First-principles data

With r2SCAN+SOC, we obtain for the (110) surface of ScZrIrAg [F-43m] (7.0 Å film) a work function of 3.9 eV. With r2SCAN+D4, we obtain for a (1 0 0)-oriented AgAl₃ surface [P4/nmm] (10.1 Å slab) a work function of 4.2 eV. With HSE, we obtain for a slab model of the (110) surface of Ta₃Cr (~9 Å thick, outermost Cr replaced by Mo) a work function of 4.9 eV. With GGA-PBEsol, we obtain for a (1 0 0)-oriented LaAgSb₂ surface [P4/nmm] (6.6 Å slab) a work function of 4.1 eV.